Computed values

ordered Ga0.25Al0.75P in P-43m, point defect Rh_Ga, atomically ordered alloy by r²SCAN (remark: this charge state isn't settled) -> distance from the Rh atom to its nearest neighbour, P (charge 0) 2.33 Å, displacement of the Rh atom from the lattice site (charge 0) 0.00 Å